PBEsol predicts that NbRb₂SeBr₄Cl (space group I4mm) (remark: doubtful) has an average ε∞ of 4.475 and a long-wavelength refractive index n∞ averaged over polarisation directions of 2.115. HLE16 gives ZnHg₂SSe₂ (space group Imm2) (remark: doubtful) an average ε∞ of 7.147 and a long-wavelength refractive index n∞ averaged over polarisation directions of 2.673. r²SCAN+D3(BJ) predicts that K₂Sr₂AsPO₈ (space group Amm2) has an average ε∞ of 2.653 and a long-wavelength refractive index n∞ averaged over polarisation directions of 1.629. r²SCAN predicts that CdBe₃Se₂Te₂ (space group Fmm2) has an average ε∞ of 6.582 and a long-wavelength refractive index n∞ averaged over polarisation directions of 2.566. PBEsol predicts that AlCd₂AgTe₄ (space group I-42m) (at 4.5 GPa) (remark: doubtful) has an average ε∞ of 8.842 and a long-wavelength refractive index n∞ averaged over polarisation directions of 2.974. r²SCAN+D3(BJ) predicts that Ga₂AlNO₇ (space group Cm) has an average ε∞ of 3.173 and a long-wavelength refractive index n∞ averaged over polarisation directions of 1.781. PBEsol gives Cs₄H₄TeSSe₂ (space group Cm) an average ε∞ of 3.257 and a long-wavelength refractive index n∞ averaged over polarisation directions of 1.805. PBEsol gives Na₂FrAsSe₄ (space group I-42m) (at the lattice parameters of FrNa₂AsS₄) (remark: doubtful) an average ε∞ of 5.207 and a long-wavelength refractive index n∞ averaged over polarisation directions of 2.282. PBEsol gives CaZn5O6 (space group C222) (remark: doubtful) an average ε∞ of 4.697, an average lattice thermal conductivity at 300 K of 17.40 W m⁻¹ K⁻¹, an isotopically pure lattice thermal conductivity κ_pure at 300 K, averaged over x, y and z of 18.34 W m⁻¹ K⁻¹ and a long-wavelength refractive index n∞ averaged over polarisation directions of 2.167. r²SCAN gives TiAu₂Li₂S₄ (space group I-42m) an average ε∞ of 6.307 and a long-wavelength refractive index n∞ averaged over polarisation directions of 2.511. PBEsol gives RbIrTe2 (space group P-3m1) (remark: doubtful) an average ε∞ of 12.48, an average lattice thermal conductivity at 300 K of 5.195 W m⁻¹ K⁻¹, a 300 K lattice thermal conductivity (LTC) transverse to the c axis of 7.106 W m⁻¹ K⁻¹, a c-axis lattice thermal conductivity at 300 K of 1.373 W m⁻¹ K⁻¹, an isotopically pure lattice thermal conductivity κ_pure at 300 K, averaged over x, y and z of 5.280 W m⁻¹ K⁻¹ and a long-wavelength refractive index n∞ averaged over polarisation directions of 3.532. PBEsol predicts that GaB₂N₂P (space group I-4m2) (remark: doubtful) has an average ε∞ of 7.709 and a long-wavelength refractive index n∞ averaged over polarisation directions of 2.776.